| Formula | System | Method | Remark | ΔE_rxn (species adsorbed separately) [eV] |
|---|---|---|---|---|
| the reaction cod* + O* → cyclo[CH2CH2CHCHCH2CHCHCH]* + OH* on Rh(111) | cod: 1,5-cyclooctadiene | RPBE//rev-vdW-DF2 | not checked against measurements | -0.16 |
| splitting of an adsorbed C2H2 molecule into 2 CH adspecies on Mo(321) | - | rev-vdW-DF2 | not checked against measurements | 0.14 |